Calculated properties

Compound	Space group	System	Theory	Remark	Result
monoclinic HfO2	#14	indium incorporated on the hafnium sublattice paired with an interstitial hydrogen atom, total magnetic moment 1 μB for q = -1 and 0 μB for q = -2, metastable configuration at q = -1	HSE06	one charge is never the lowest (negative U); the pair isn't bound at some charges; such barriers missed their lab check, and real ones can be far lower	Marcus capture barrier (electron capture at charge -1) 0.10 eV
ZrHfO4	#7	tantalum incorporated on the hafnium sublattice, total spin moment of 0 μB in the +1 charge state and 1 μB in the 0 charge state	DD-r2SCAN	the carrier changes its orbital on the way; such barriers missed their lab check, and real ones can be far lower	Marcus capture barrier (electron capture at charge +1) 0.04 eV
baddeleyite (ZrO2)	-	arsenic incorporated on the zirconium sublattice, total spin moment of 1 μB in the -2 charge state and 0 μB in the -3 charge state	r²SCAN	one charge is never the lowest (negative U); the same atoms are lower as another defect; the host also self-traps holes; from an extrapolated curve; such barriers missed their lab check, and real ones can be far lower	Marcus capture barrier (hole capture at charge -3) 2.37 eV
4H-SiC	-	antisite carbon on the silicon sublattice paired with a silicon vacancy, one Si(h) and one Si(k) site, total magnetic moment 0 μB in charge state 0 and 1 μB in charge state -1, metastable configuration for charge -1	r²SCAN	the spin is unsure; may be a broken-symmetry spin state; such barriers missed their lab check, and real ones can be far lower	Marcus capture barrier (electron capture at charge 0) 1.27 eV; classical capture barrier from the configuration-coordinate curves (hole capture at charge -1) 0.83 eV; Marcus capture barrier (hole capture at charge -1) 0.76 eV
β-Si3N4	-	carbon incorporated on the silicon sublattice paired with germanium incorporated on the silicon sublattice, total magnetic moment 0 μB for q = -2 and 1 μB for q = -3, metastable configuration at q = -2	HISS	one charge is never the lowest (negative U); one vibration describes it poorly; the carrier changes its orbital on the way; from an extrapolated curve; such barriers missed their lab check, and real ones can be far lower	Marcus capture barrier (electron capture at charge -2) 0.30 eV
α-quartz SiO2	P3221	Zr on Si's site next to interstitial O, net spin 1 μB at charge -1 and 0 μB at charge -2, in a metastable form at charge -2	DD-r2SCAN	the carrier changes its orbital on the way; one vibration describes it poorly; other motions may carry the capture; such barriers missed their lab check, and real ones can be far lower	Marcus capture barrier (electron capture at charge -1) 0.37 eV
alpha-Al2O3	-	gallium incorporated on the aluminum sublattice paired with an oxygen vacancy, total spin moment of 1 μB in the +1 charge state and 0 μB in the 0 charge state	HISS	one charge is never the lowest (negative U); such barriers missed their lab check, and real ones can be far lower	Marcus capture barrier (electron capture at charge +1) 1.63 eV; classical capture barrier from the configuration-coordinate curves (hole capture at charge 0) 0.69 eV; Marcus capture barrier (hole capture at charge 0) 0.49 eV
hexagonal La2O3	#164	vanadium incorporated on the lanthanum sublattice, total spin moment of 2 μB in the 0 charge state and 3 μB in the -1 charge state	r²SCAN	one vibration describes it poorly; the host also self-traps holes; from an extrapolated curve; such barriers missed their lab check, and real ones can be far lower	Marcus capture barrier (hole capture at charge -1) 0.65 eV
GaN	-	zinc incorporated on the gallium sublattice paired with a gallium vacancy, total magnetic moment 2 μB for q = 0 and 3 μB for q = -1, metastable configuration at q = 0	DD-r2SCAN	the same atoms are lower as another defect; may be a broken-symmetry spin state; the spin is unsure; the carrier changes its orbital on the way; such barriers missed their lab check, and real ones can be far lower	Marcus capture barrier (hole capture at charge -1) 0.34 eV
BN	F-43m	Co on B's site, net spin 1 μB at charge +1 and 2 μB at charge 0	HSE06	the carrier changes its orbital on the way; such barriers missed their lab check, and real ones can be far lower	Marcus capture barrier (hole capture at charge 0) 0.13 eV
Si	-	gold at a substitutional site paired with bismuth at a substitutional site, total magnetic moment 3 μB for q = +1 and 2 μB for q = 0, metastable configuration at q = 0	DD-r2SCAN	the spin is unsure; such barriers missed their lab check, and real ones can be far lower	Marcus capture barrier (electron capture at charge +1) 1.90 eV; classical capture barrier from the configuration-coordinate curves (hole capture at charge 0) 0.07 eV; Marcus capture barrier (hole capture at charge 0) 0.06 eV
beta-Ga2O3	-	antimony incorporated on the gallium sublattice, Ga site, CN = 6 (O), d_avg = 2.00 Å, M = 0 μB (q = +2), 1 μB (q = +1)	DD-r2SCAN	one charge is never the lowest (negative U); the host also self-traps holes; from an extrapolated curve; such barriers missed their lab check, and real ones can be far lower	Marcus capture barrier (hole capture at charge +1) 1.84 eV
rutile TiO2	-	technetium incorporated on the titanium sublattice, total spin moment of 1 μB in the +2 charge state and 2 μB in the +1 charge state	DD-r2SCAN	depends on the cell's size; such barriers missed their lab check, and real ones can be far lower	Marcus capture barrier (electron capture at charge +2) 0.41 eV
GaP	-	phosphorus vacancy, total spin moment of 1 μB in the +2 charge state and 0 μB in the +1 charge state	HSE06	one charge is never the lowest (negative U); other motions may carry the capture; from an extrapolated curve; such barriers missed their lab check, and real ones can be far lower	Marcus capture barrier (electron capture at charge +2) 0.90 eV
antiferrodistortive TiSrO3	-	silver incorporated on the titanium sublattice, total spin moment of 0 μB in the +1 charge state and 1 μB in the 0 charge state	DD-r2SCAN	the same atoms are lower as another defect; one charge is never the lowest (negative U); the carrier changes its orbital on the way; depends on the cell's size; may include a distortion of the host itself; such barriers missed their lab check, and real ones can be far lower	Marcus capture barrier (electron capture at charge +1) 0.57 eV; classical capture barrier from the configuration-coordinate curves (hole capture at charge 0) 0.01 eV; Marcus capture barrier (hole capture at charge 0) 0.00 eV
GaAs	-	selenium incorporated on the arsenic sublattice paired with an interstitial hydrogen atom, total magnetic moment 0 μB for q = +2 and 1 μB for q = +1, metastable configuration at q = +1	HISS	one charge is never the lowest (negative U); the pair isn't bound at some charges; such barriers missed their lab check, and real ones can be far lower	Marcus capture barrier (electron capture at charge +2) 0.02 eV; classical capture barrier from the configuration-coordinate curves (hole capture at charge +1) 0.32 eV; Marcus capture barrier (hole capture at charge +1) 0.33 eV
ZnO	-	phosphorus incorporated on the oxygen sublattice, total spin moment of 0 μB in the +7 charge state and 1 μB in the +6 charge state	HISS	it has rearranged away from the named sites; the same atoms are lower as another defect; an unsure charge correction; one vibration describes it poorly; from an extrapolated curve; such barriers missed their lab check, and real ones can be far lower	Marcus capture barrier (electron capture at charge +7) 0.18 eV; Marcus capture barrier (hole capture at charge +6) 0.02 eV